Relaxed structures from a DFT study of interstitial O near the interface of HfO2/SiO2 on Si(001)

They can include metastable forms and reference structures, such as a clean host or a free molecule. Learned potentials proposed many of the starting structures, and made any amorphous part.

A periodic cell (H4Hf33O131Si122, charge +1, net moment 1 μB), relaxed in r2SCAN:
290
Lattice="10.8885 0 0 0 10.8885 0 1.0762 -0.3654 37.9438" pbc="T T T"
O 2.878 2.748 0.157
O 8.346 8.125 0.212
Si 9.486 9.283 0.241
Si 4.056 3.875 0.264
Si 2.032 7.059 0.346
Si 1.613 1.75 0.405
Si 4.137 9.4 0.388
Si 7.539 1.815 0.542
Si 7.226 6.981 0.481
Si 9.217 3.596 0.58
Si 0.276 8.165 1.529
Si 2.862 0.066 1.596
Si 5.707 2.802 1.641
Si 8.515 0.04 1.701
Si 3.058 5.482 1.711
Si 5.664 8.215 1.732
Si 0.128 2.785 1.849
Si 8.346 5.397 1.786
Si 4.307 1.394 2.953
Si 9.822 6.81 2.977
Si 1.566 9.547 2.978
Si 7.07 9.59 3.027
Si 6.962 4.119 3.144
Si 1.596 4.174 3.054
Si 4.375 6.822 3.111
Si 9.815 1.311 3.18
Si 5.668 0.047 4.372
Si 8.385 2.724 4.435
Si 2.967 2.754 4.366
Si 0.251 5.507 4.432
Si 2.949 8.209 4.377
Si 8.443 8.183 4.358
Si 0.295 -0.036 4.48
Si 5.681 5.485 4.523
Si 4.326 9.561 5.747
Si 1.645 1.387 5.773
Si 7.02 1.378 5.77
Si 4.292 4.097 5.787
Si 9.773 4.107 5.762
Si 1.609 6.861 5.768
Si 7.097 6.852 5.788
Si 9.777 9.513 5.78
Si 8.406 0.013 7.107
Si 0.257 2.744 7.126
Si 5.678 2.747 7.133
Si 2.954 5.49 7.128
Si 5.704 8.209 7.13
Si 2.994 0.035 7.152
Si 8.434 5.466 7.157
Si 0.249 8.176 7.157
Si 4.358 1.393 8.514
Si 9.761 1.376 8.467
Si 1.607 4.131 8.479
Si 7.042 4.099 8.488
Si 4.34 6.827 8.483
Si 9.789 6.823 8.524
Si 1.618 9.543 8.488
Si 7.074 9.56 8.493
Si 11.104 -0.008 9.827
Si 3.002 2.803 9.831
Si 5.742 0.039 9.865
Si 8.391 2.724 9.851
Si 5.697 5.466 9.862
Si 11.146 5.46 9.879
Si 2.999 8.199 9.859
Si 8.416 8.191 9.875
Si 1.612 1.395 11.06
Si 9.73 4.106 11.185
Si 1.632 6.837 11.213
Si 7.044 6.832 11.222
Si 4.413 9.547 11.197
Si 7.074 1.37 11.281
Si 4.364 4.123 11.265
Si 9.758 9.545 11.262
Si 3.025 0.111 12.398
Si 11.105 2.67 12.423
Si 3.014 5.534 12.606
Si 8.399 5.484 12.59
Si 5.744 8.194 12.646
Si 11.157 8.18 12.59
Si 8.38 -0.033 12.694
Si 5.729 2.75 12.653
Si 1.565 4.063 13.691
Si 1.734 9.617 13.723
Si 4.335 1.341 13.928
Si 9.837 1.332 13.91
Si 7.072 4.132 14.021
Si 9.787 6.829 13.966
Si 4.314 6.924 14.052
Si 7.073 9.492 14.169
Si 0.616 0.191 15.144
Si 2.661 2.547 15.052
Si 10.987 5.177 15.097
Si 8.771 2.958 15.195
Si 3.366 8.809 15.199
Si 5.171 10.438 15.232
Si 5.907 5.759 15.331
Si 8.299 7.855 15.523
O 1.616 1.406 15.578
O 9.895 4.065 15.677
O 7.102 6.777 15.77
H 0.901 5.788 16.177
O 3.047 3.4 16.376
O 8.187 2.165 16.493
O 11.255 10.242 16.525
H 5.428 -0.028 16.637
O 5.189 5.354 16.727
O 2.612 8.724 16.667
O 8.94 8.092 17.015
Si 1.351 9.357 17.496
Si 2.585 3.396 17.933
O 6.44 3.423 17.924
Si 7.862 2.644 18.012
O 10.037 5.88 17.966
O 1.06 3.97 18.084
Si 5.337 4.586 18.137
O 11.349 8.15 18.056
Si 9.891 7.479 18.214
O 2.672 1.881 18.458
O 9.194 3.457 18.486
O 3.827 4.203 18.625
Si 10.482 4.468 18.646
O 1.937 10.26 18.694
O 7.549 1.401 18.963
O 6.003 5.506 19.293
Si 2.065 0.788 19.469
O 9.278 7.76 19.696
O 0.571 1.335 19.845
O 6.731 9.988 19.966
O 10.653 4.689 20.221
Si 7.601 0.441 20.26
O 9.206 0.179 20.482
O 2.963 0.653 20.794
Si 6.235 5.189 20.866
O 11.366 7.596 20.863
Si 10.443 1.033 21.047
Hf 5.961 8.701 21.243
O 7.737 4.772 21.315
Si 9.61 7.874 21.321
O 5.131 4.101 21.377
O 3.956 8.263 21.397
O 7.101 1.137 21.627
O 3.039 5.769 21.562
O 5.959 6.58 21.621
O 7.836 8.139 21.782
O 9.985 2.385 21.895
Hf 9.703 4.437 21.866
Si 3.739 4.413 22.125
Si 2.939 7.275 22.139
O 1.321 7.775 22.07
O 2.73 3.168 22.157
O 11.245 0.363 22.293
O 9.543 6.512 22.322
O 9.976 9.103 22.296
O 5.465 10.117 22.575
Hf 3.039 1.065 22.716
O 11.259 4.709 23.155
Hf 7.549 6.563 23.173
O 2.621 9.965 23.231
Hf 11.516 9.426 23.38
Hf 6.543 0.798 23.503
O 4.82 1.852 23.541
O 1.59 1.843 23.823
O 3.767 4.682 23.777
O 6.423 4.957 23.831
O 3.21 7.366 23.794
Hf 10.413 1.639 23.955
O 8.371 1.938 24.008
O 8.829 4.758 23.966
O 5.8 7.591 24.025
Hf 1.845 3.853 24.226
Hf 4.403 9.21 24.169
Hf 10.345 6.05 24.648
O 8.589 7.377 24.74
O 11.405 7.865 24.704
O 10.636 -0.172 24.782
O 6.172 10.146 24.921
Hf 7.451 3.576 25.018
Hf 5.033 5.913 24.965
O 3.662 0.285 25.129
O 10.955 3.065 25.308
O 1.304 5.508 25.422
O 6.526 1.657 25.515
Hf 4.495 2.149 25.715
O 2.7 3.028 25.937
O 5.524 3.985 25.938
Hf 2.08 7.306 26.029
O 3.65 8.721 26.03
O 6.623 6.269 26.346
O 3.679 6.013 26.451
O 8.585 9.764 26.485
O 9.744 6.022 26.56
Hf 8.249 7.562 26.731
Hf 6.811 -0.238 26.761
O 1.44 0.768 26.919
O 7.943 3.75 26.917
O 1.241 9.134 26.889
Hf 2.989 10.448 26.944
Hf 10.475 10.428 26.858
O 9.896 1.452 27.094
Hf 0.907 2.704 27.191
O 4.663 0.901 27.377
O 6.468 8.836 27.563
Hf 6.469 4.911 27.898
O 9.945 7.957 28.001
O 1.874 6.883 28.062
O 7.236 1.147 28.194
O 10.353 3.932 28.2
O 2.201 3.795 28.335
Hf 8.84 2.52 28.402
O 4.859 3.688 28.492
Hf 3.348 5.47 28.475
O 7.993 6.17 28.532
Hf 9.926 5.878 28.716
O 5.174 6.408 28.831
O 2.75 9.674 28.9
O 10.576 10.335 28.91
Hf 11.684 8.511 28.994
Hf 5.563 1.882 29.208
O 0.888 1.881 29.38
O 7.258 3.477 29.423
Hf 5.744 8.333 29.39
O 5.381 10.487 29.671
O 3.694 1.501 29.913
O 11.019 6.946 30.119
Hf 2.336 2.98 30.208
O 9.239 1.883 30.295
O 2.873 5.136 30.372
O 7.355 8.197 30.381
Hf 3.583 10.359 30.537
Hf 10.869 0.503 30.616
O 9.507 4.661 30.747
O 4.399 8.475 30.912
O 0.887 9.369 30.901
O 5.829 2.492 31.249
Hf 7.898 3.25 31.406
O 1.913 0.863 31.629
O 1.038 3.699 31.663
Si 7.682 8.415 31.947
Si 10.553 4.509 31.957
O 3.489 3.401 32.068
O 7.051 4.936 32.091
Hf 11.133 7.87 32.14
O 9.144 7.862 32.225
O 9.856 0.107 32.307
O 2.373 7.225 32.264
O 7.433 9.967 32.311
Hf 2.491 5.2 32.45
Si 4.808 2.607 32.516
O 11.21 5.821 32.623
O 7.782 1.723 32.663
O 3.195 9.846 32.712
O 6.479 7.602 32.777
Si 8.376 0.257 32.933
O 4.229 1.135 32.912
Si 2.722 0.48 33.008
O 4.704 5.952 32.959
Hf 4.04 7.96 32.959
O 9.748 3.596 33.074
Si 6.353 5.948 33.103
O 5.423 3.325 33.849
O 11.191 8.72 33.935
O 1.91 0.779 34.339
O 2.409 5.207 34.421
O 7.168 5.844 34.52
O 8.229 0.063 34.559
Si 9.969 3.444 34.726
O 3.396 7.63 34.827
O 11.493 2.891 35.084
O 8.781 2.513 35.274
O 3.472 2.556 35.35
O 9.624 4.917 35.292
O 9.247 7.474 35.258
Si 1.942 1.969 35.445
Si 5.099 2.811 35.37
Si 2.425 6.461 35.433
Si 10.747 8.142 35.359
O 6.183 1.586 35.543
Si 8.474 6.066 35.468
Si 7.794 1.25 35.559
O 11.81 6.989 35.759
O 5.435 3.828 36.611
O 10.802 9.24 36.596
O 1.859 1.286 36.92
O 2.871 5.893 36.901
O 7.864 6.003 36.981
O 8.146 0.787 37.065
H 5.862 9.603 37.123
H 10.796 3.671 37.209
O 4.132 7.894 37.873

A periodic cell (H4Hf33O131Si122), relaxed in r2SCAN:
290
Lattice="10.8885 0 0 0 10.8885 0 1.0762 -0.3654 37.9438" pbc="T T T"
O 2.88 2.74 0.131
O 8.344 8.12 0.188
Si 4.056 3.87 0.276
Si 9.484 9.281 0.254
Si 1.616 1.747 0.414
Si 2.028 7.059 0.363
Si 4.131 9.395 0.4
Si 7.224 6.982 0.492
Si 7.535 1.812 0.558
Si 9.211 3.592 0.591
Si 0.272 8.164 1.529
Si 2.858 0.063 1.597
Si 5.703 2.8 1.641
Si 8.513 0.035 1.704
Si 3.057 5.479 1.71
Si 5.661 8.212 1.734
Si 0.13 2.783 1.847
Si 8.34 5.398 1.786
Si 4.304 1.391 2.961
Si 9.818 6.808 2.986
Si 1.564 9.544 2.985
Si 7.066 9.588 3.036
Si 6.96 4.117 3.148
Si 1.593 4.173 3.062
Si 4.375 6.817 3.117
Si 9.816 1.308 3.183
Si 5.664 0.044 4.372
Si 8.384 2.72 4.43
Si 2.964 2.753 4.364
Si 0.25 5.507 4.431
Si 2.948 8.205 4.374
Si 8.44 8.182 4.357
Si 0.294 -0.036 4.48
Si 5.682 5.483 4.523
Si 1.645 1.386 5.777
Si 7.018 1.377 5.772
Si 4.289 4.095 5.79
Si 9.771 4.105 5.764
Si 1.607 6.861 5.772
Si 7.096 6.851 5.794
Si 9.774 9.513 5.784
Si 4.323 9.558 5.752
Si 2.992 0.034 7.149
Si 8.404 0.013 7.103
Si 0.255 2.744 7.121
Si 5.676 2.746 7.128
Si 2.953 5.49 7.124
Si 5.703 8.208 7.127
Si 8.433 5.465 7.153
Si 0.247 8.176 7.153
Si 4.358 1.393 8.514
Si 9.76 1.376 8.468
Si 1.606 4.131 8.478
Si 7.04 4.098 8.488
Si 4.338 6.826 8.485
Si 9.789 6.822 8.526
Si 1.615 9.543 8.49
Si 7.074 9.561 8.493
Si 11.103 -0.008 9.821
Si 8.39 2.724 9.842
Si 3.001 2.803 9.823
Si 5.742 0.038 9.858
Si 5.696 5.465 9.854
Si 11.146 5.459 9.874
Si 2.997 8.198 9.853
Si 8.416 8.192 9.868
Si 1.61 1.398 11.059
Si 9.729 4.105 11.184
Si 1.631 6.836 11.213
Si 7.043 6.832 11.218
Si 4.41 9.549 11.196
Si 7.075 1.371 11.278
Si 4.363 4.124 11.262
Si 9.757 9.546 11.261
Si 3.025 0.113 12.386
Si 11.102 2.671 12.414
Si 5.729 2.75 12.643
Si 3.014 5.533 12.6
Si 8.4 5.487 12.576
Si 5.741 8.193 12.636
Si 11.157 8.183 12.583
Si 8.38 -0.03 12.687
Si 1.565 4.058 13.688
Si 1.734 9.623 13.721
Si 4.334 1.341 13.922
Si 9.835 1.336 13.912
Si 7.073 4.135 14.012
Si 9.786 6.831 13.962
Si 4.317 6.921 14.05
Si 7.072 9.492 14.163
Si 2.663 2.543 15.042
Si 0.617 0.197 15.133
Si 10.984 5.177 15.083
Si 8.77 2.967 15.181
Si 3.367 8.807 15.184
Si 5.166 10.432 15.219
Si 5.913 5.759 15.316
Si 8.295 7.857 15.509
O 1.619 1.406 15.589
O 9.893 4.071 15.687
O 7.102 6.778 15.781
H 0.896 5.786 16.168
O 3.053 3.395 16.373
O 8.18 2.183 16.491
O 11.251 10.249 16.523
H 5.417 -0.035 16.628
O 5.203 5.343 16.721
O 2.61 8.722 16.661
O 8.937 8.096 17.012
Si 1.351 9.361 17.479
Si 2.589 3.4 17.922
Si 7.866 2.648 18.008
O 6.438 3.417 17.967
O 10.04 5.887 17.975
O 1.063 3.971 18.087
Si 5.338 4.589 18.132
O 11.347 8.163 18.064
Si 9.89 7.489 18.203
O 2.677 1.891 18.47
O 9.195 3.462 18.497
O 3.826 4.212 18.625
Si 10.485 4.472 18.637
O 1.942 10.262 18.686
O 7.574 1.395 18.958
O 5.995 5.518 19.294
Si 2.065 0.787 19.459
O 9.282 7.763 19.697
O 0.569 1.331 19.846
O 6.734 9.99 19.971
O 10.658 4.689 20.219
Si 7.604 0.444 20.258
O 9.206 0.173 20.505
O 2.957 0.65 20.793
Si 6.234 5.193 20.86
O 11.372 7.595 20.866
Si 10.446 1.032 21.049
Hf 5.966 8.699 21.24
O 7.737 4.782 21.32
Si 9.616 7.873 21.317
O 5.134 4.103 21.379
O 3.959 8.266 21.415
O 7.095 1.145 21.623
O 3.04 5.771 21.567
O 5.957 6.579 21.626
O 7.837 8.137 21.784
O 9.99 2.385 21.899
Hf 9.708 4.439 21.857
Si 3.742 4.413 22.126
Si 2.94 7.275 22.147
O 1.323 7.775 22.077
O 2.731 3.17 22.158
O 11.25 0.363 22.296
O 9.547 6.511 22.324
O 9.979 9.099 22.3
O 5.475 10.113 22.576
Hf 3.033 1.066 22.708
O 11.26 4.708 23.155
Hf 7.551 6.557 23.168
O 2.624 9.966 23.236
Hf 11.517 9.427 23.383
Hf 6.543 0.799 23.498
O 4.816 1.846 23.539
O 1.591 1.845 23.825
O 3.769 4.68 23.779
O 6.424 4.953 23.835
O 3.208 7.364 23.803
Hf 10.414 1.64 23.956
O 8.372 1.936 24.008
O 8.83 4.757 23.969
O 5.8 7.588 24.03
Hf 1.846 3.854 24.227
Hf 4.407 9.209 24.169
Hf 10.345 6.051 24.646
O 8.588 7.375 24.74
O 11.405 7.867 24.708
O 10.637 -0.171 24.785
O 6.173 10.146 24.922
Hf 7.453 3.575 25.02
Hf 5.036 5.911 24.968
O 3.663 0.283 25.137
O 10.956 3.065 25.311
O 1.305 5.509 25.421
O 6.526 1.658 25.512
Hf 4.495 2.146 25.714
O 2.702 3.027 25.938
O 5.526 3.983 25.942
Hf 2.083 7.306 26.031
O 3.653 8.721 26.032
O 6.625 6.269 26.349
O 3.68 6.012 26.452
O 8.587 9.764 26.486
O 9.746 6.023 26.56
Hf 8.252 7.561 26.731
Hf 6.812 -0.236 26.76
O 1.443 0.767 26.92
O 7.945 3.75 26.918
O 1.244 9.134 26.893
Hf 2.992 10.447 26.949
Hf 10.478 10.427 26.861
O 9.897 1.451 27.096
Hf 0.91 2.703 27.195
O 4.667 0.903 27.379
O 6.466 8.841 27.564
Hf 6.472 4.91 27.901
O 9.948 7.958 28.002
O 1.88 6.886 28.064
O 7.238 1.149 28.193
O 10.356 3.933 28.199
O 2.203 3.796 28.335
Hf 8.843 2.521 28.405
O 4.862 3.692 28.497
Hf 3.352 5.47 28.481
O 7.995 6.172 28.533
Hf 9.928 5.878 28.72
O 5.178 6.41 28.832
O 2.752 9.678 28.907
O 10.578 10.336 28.911
Hf 11.686 8.51 28.999
Hf 5.565 1.884 29.214
O 0.89 1.882 29.379
O 7.262 3.478 29.424
Hf 5.743 8.336 29.393
O 5.386 10.494 29.676
O 3.694 1.505 29.909
O 11.024 6.943 30.116
Hf 2.337 2.983 30.212
O 9.244 1.886 30.295
O 2.876 5.134 30.373
O 7.354 8.198 30.38
Hf 3.588 10.364 30.545
Hf 10.871 0.503 30.621
O 9.51 4.665 30.744
O 4.401 8.48 30.912
O 0.882 9.368 30.904
O 5.827 2.499 31.249
Hf 7.9 3.253 31.413
O 1.913 0.862 31.627
O 1.037 3.699 31.662
Si 7.684 8.413 31.947
Si 10.552 4.51 31.958
O 3.488 3.399 32.069
O 7.049 4.939 32.088
O 9.146 7.857 32.217
Hf 11.136 7.872 32.154
O 9.855 0.11 32.307
O 2.375 7.224 32.263
O 7.437 9.964 32.31
Si 4.808 2.607 32.521
Hf 2.492 5.199 32.461
O 11.211 5.821 32.623
O 7.778 1.718 32.651
O 3.189 9.845 32.711
O 6.479 7.601 32.776
Si 8.375 0.256 32.938
O 4.229 1.127 32.896
Si 2.72 0.48 33.011
O 4.704 5.952 32.957
Hf 4.038 7.959 32.969
O 9.741 3.597 33.068
Si 6.354 5.947 33.108
O 5.424 3.322 33.851
O 11.183 8.725 33.938
O 1.907 0.779 34.337
O 2.413 5.211 34.422
O 7.169 5.844 34.519
O 8.226 0.065 34.559
Si 9.966 3.444 34.729
O 3.392 7.629 34.825
O 11.493 2.89 35.07
O 9.244 7.474 35.246
O 8.774 2.512 35.259
O 3.47 2.555 35.332
O 9.621 4.919 35.282
Si 5.098 2.81 35.381
Si 2.423 6.461 35.447
Si 10.741 8.145 35.369
O 6.18 1.581 35.536
Si 1.941 1.968 35.452
Si 8.472 6.067 35.478
Si 7.792 1.249 35.569
O 11.804 6.984 35.742
O 5.436 3.827 36.612
O 10.805 9.239 36.599
O 1.86 1.284 36.919
O 2.865 5.895 36.907
O 7.862 6.003 36.982
O 8.152 0.791 37.066
H 5.857 9.598 37.132
H 10.775 3.654 37.208
O 4.128 7.89 37.867

A periodic cell (H4Hf33O131Si122), relaxed in r2SCAN:
290
Lattice="10.8885 0 0 0 10.8885 0 1.0762 -0.3654 37.9438" pbc="T T T"
O 2.874 2.731 0.132
O 8.336 8.111 0.185
Si 9.479 9.268 0.25
Si 4.051 3.859 0.273
Si 1.611 1.736 0.412
Si 2.021 7.047 0.36
Si 4.122 9.385 0.399
Si 7.217 6.971 0.487
Si 7.529 1.8 0.557
Si 9.204 3.581 0.591
Si 0.264 8.151 1.528
Si 2.85 0.053 1.598
Si 5.696 2.788 1.641
Si 8.508 0.024 1.701
Si 3.05 5.468 1.707
Si 5.653 8.201 1.731
Si 0.123 2.772 1.845
Si 8.332 5.387 1.784
Si 4.295 1.381 2.961
Si 9.809 6.798 2.984
Si 1.554 9.534 2.985
Si 7.058 9.578 3.034
Si 6.951 4.108 3.148
Si 1.586 4.163 3.06
Si 4.366 6.808 3.116
Si 9.807 1.298 3.182
Si 5.656 0.034 4.371
Si 2.956 2.744 4.364
Si 8.375 2.711 4.429
Si 0.241 5.497 4.429
Si 2.939 8.195 4.374
Si 8.431 8.172 4.356
Si 5.672 5.474 4.522
Si 0.285 10.842 4.48
Si 1.635 1.378 5.777
Si 7.008 1.369 5.772
Si 4.279 4.088 5.791
Si 9.761 4.096 5.763
Si 7.086 6.843 5.793
Si 1.597 6.852 5.772
Si 4.314 9.549 5.751
Si 9.764 9.504 5.784
Si 2.983 0.025 7.149
Si 8.393 0.005 7.103
Si 0.244 2.735 7.122
Si 5.667 2.739 7.129
Si 2.941 5.481 7.125
Si 5.693 8.2 7.127
Si 8.423 5.456 7.152
Si 0.237 8.167 7.153
Si 4.345 1.388 8.515
Si 9.749 1.367 8.469
Si 1.593 4.124 8.481
Si 7.032 4.089 8.49
Si 4.327 6.818 8.485
Si 9.777 6.814 8.526
Si 1.605 9.535 8.491
Si 7.061 9.555 8.494
Si 11.093 -0.014 9.822
Si 8.382 2.715 9.848
Si 2.986 2.796 9.827
Si 5.73 0.036 9.858
Si 5.685 5.457 9.854
Si 11.13 5.451 9.877
Si 2.986 8.19 9.854
Si 8.405 8.186 9.868
Si 1.594 1.392 11.066
Si 9.719 4.093 11.194
Si 1.618 6.827 11.212
Si 7.031 6.825 11.216
Si 4.395 9.55 11.192
Si 7.062 1.365 11.284
Si 4.352 4.116 11.262
Si 9.746 9.541 11.261
Si 3.011 0.108 12.393
Si 11.094 2.662 12.433
Si 5.714 2.745 12.65
Si 3 5.523 12.598
Si 8.38 5.474 12.577
Si 5.729 8.195 12.623
Si 11.147 8.18 12.581
Si 8.371 -0.035 12.69
Si 1.571 4.042 13.707
Si 1.713 9.624 13.729
Si 4.32 1.334 13.931
Si 9.811 1.334 13.931
Si 9.779 6.815 13.948
Si 7.045 4.136 14.026
Si 4.294 6.935 14.028
Si 7.061 9.483 14.158
Si 0.597 0.196 15.146
Si 2.662 2.53 15.082
Si 10.983 5.17 15.078
Si 8.745 2.974 15.197
Si 3.352 8.811 15.187
Si 5.16 10.425 15.221
Si 5.871 5.779 15.305
Si 8.284 7.834 15.484
O 1.606 1.396 15.615
O 9.887 4.068 15.673
O 7.085 6.768 15.776
H 0.911 5.778 16.151
O 3.072 3.351 16.425
O 8.156 2.23 16.53
O 11.232 10.238 16.533
H 5.414 -0.045 16.63
O 5.095 5.431 16.698
O 2.605 8.734 16.673
O 8.953 8.048 16.985
Si 1.344 9.369 17.49
O 6.594 3.742 17.938
O 10.111 5.832 17.918
Si 7.887 2.778 18.032
Si 2.655 3.381 17.988
Si 5.349 4.752 18.135
Si 9.918 7.421 18.139
O 11.35 8.16 18.089
O 1.142 3.973 18.185
O 9.311 3.406 18.519
O 2.731 1.879 18.561
O 3.903 4.2 18.661
Si 10.549 4.465 18.694
O 1.916 10.265 18.708
O 7.376 1.604 18.993
O 5.89 5.784 19.264
Si 2.063 0.775 19.518
O 9.327 7.604 19.668
O 0.585 1.344 19.904
O 6.686 10.102 19.865
Si 7.528 0.567 20.209
O 9.134 0.306 20.321
O 10.644 4.785 20.265
Si 6.423 5.472 20.765
O 2.92 0.571 20.859
Si 10.349 1.083 21.009
O 7.803 4.678 20.959
O 0.707 7.129 20.952
Si 9.981 7.578 21.148
Hf 5.892 9.069 21.319
O 6.521 6.998 21.398
O 5.304 4.529 21.49
O 7.029 1.108 21.64
O 3.033 5.814 21.627
O 9.946 2.444 21.858
Hf 9.592 4.46 21.876
O 1.481 7.968 21.872
O 4.096 8.256 21.853
O 9.987 8.919 21.981
O 2.991 3.16 22.112
Si 3.86 4.501 22.156
O 9.246 6.554 22.222
O 10.917 0.311 22.313
Si 2.94 7.255 22.311
O 4.955 10.519 22.591
Hf 3.208 1.058 22.745
O 7.244 9.178 22.685
O 11.323 4.85 23.1
Hf 7.421 7.203 23.333
Hf 11.36 9.42 23.324
O 2.397 9.962 23.296
Hf 6.564 0.696 23.546
O 1.556 1.875 23.601
O 4.96 1.989 23.656
O 3.819 4.738 23.801
Hf 10.379 1.65 23.914
O 6.701 5.301 23.868
O 8.342 1.859 23.976
O 9.04 4.456 24.007
O 3.06 7.327 23.952
Hf 1.847 3.849 24.144
Hf 4.24 9.252 24.147
O 5.62 7.649 24.183
O 11.346 7.797 24.597
Hf 10.318 5.947 24.727
O 10.577 -0.182 24.762
O 8.669 7.411 24.859
Hf 7.481 3.563 24.959
Hf 5.077 5.881 25.031
O 6.022 10.118 24.953
O 3.587 0.354 25.057
O 11.038 3.054 25.262
O 1.288 5.465 25.471
O 6.59 1.593 25.584
Hf 4.542 2.157 25.721
O 5.575 3.988 25.827
O 2.731 3.017 25.864
Hf 2.038 7.307 25.975
O 3.571 8.773 26.031
O 6.632 6.283 26.44
O 3.682 6.048 26.465
O 8.55 9.756 26.514
O 9.747 5.988 26.64
Hf 6.743 -0.249 26.775
Hf 10.437 10.454 26.84
O 1.403 0.782 26.89
O 7.943 3.726 26.879
Hf 8.246 7.568 26.863
O 1.16 9.117 26.857
Hf 2.953 10.474 26.921
O 9.886 1.484 27.035
Hf 0.923 2.725 27.146
O 4.676 0.806 27.351
O 6.467 8.795 27.599
Hf 6.498 4.885 27.925
O 1.869 6.897 28.057
O 9.901 7.93 28.089
O 7.245 1.101 28.228
O 10.368 3.905 28.211
O 2.237 3.778 28.304
Hf 8.84 2.5 28.382
O 4.905 3.596 28.383
Hf 3.321 5.492 28.459
O 8.001 6.128 28.611
Hf 9.939 5.837 28.783
O 5.168 6.353 28.864
O 2.71 9.699 28.865
O 10.556 10.342 28.894
Hf 11.671 8.508 28.983
Hf 5.573 1.843 29.216
O 0.898 1.872 29.371
O 7.277 3.463 29.421
Hf 5.72 8.3 29.409
O 5.359 10.457 29.682
O 3.693 1.489 29.892
O 11.064 6.926 30.135
Hf 2.34 2.972 30.197
O 9.251 1.882 30.283
O 2.87 5.111 30.358
O 7.339 8.186 30.384
Hf 3.547 10.343 30.523
Hf 10.87 0.501 30.603
O 9.526 4.656 30.753
O 4.346 8.451 30.894
O 0.892 9.364 30.888
O 5.832 2.486 31.239
Hf 7.911 3.237 31.407
O 1.923 0.85 31.619
O 1.046 3.684 31.665
Si 7.689 8.4 31.946
Si 10.565 4.495 31.972
O 3.497 3.386 32.056
O 7.055 4.925 32.08
Hf 11.147 7.861 32.144
O 9.153 7.842 32.201
O 9.863 0.104 32.298
O 2.373 7.209 32.27
O 7.447 9.95 32.312
Si 4.815 2.594 32.515
Hf 2.502 5.184 32.454
O 7.782 1.705 32.645
O 11.217 5.809 32.635
O 3.192 9.835 32.709
O 6.481 7.59 32.773
Si 8.386 0.244 32.934
O 4.236 1.12 32.9
O 4.707 5.941 32.944
Si 2.727 0.472 33.005
Hf 4.037 7.95 32.967
O 9.746 3.581 33.072
Si 6.357 5.933 33.099
O 5.427 3.313 33.846
O 11.182 8.716 33.931
O 1.909 0.772 34.328
O 2.424 5.192 34.417
O 7.169 5.829 34.512
O 8.236 0.056 34.556
Si 9.968 3.432 34.734
O 3.396 7.613 34.822
O 11.494 2.88 35.075
O 9.243 7.462 35.24
O 3.473 2.543 35.331
O 8.774 2.502 35.263
O 9.621 4.907 35.283
Si 1.944 1.956 35.448
Si 5.1 2.798 35.375
Si 2.424 6.444 35.44
Si 10.742 8.132 35.361
O 6.182 1.569 35.529
Si 8.47 6.056 35.473
Si 7.794 1.237 35.566
O 11.805 6.969 35.729
O 5.436 3.812 36.61
O 10.805 9.222 36.596
O 1.861 1.269 36.915
O 2.861 5.883 36.904
O 7.857 5.994 36.977
O 8.147 0.778 37.065
H 5.847 9.589 37.131
H 10.768 3.643 37.209
O 4.119 7.881 37.865
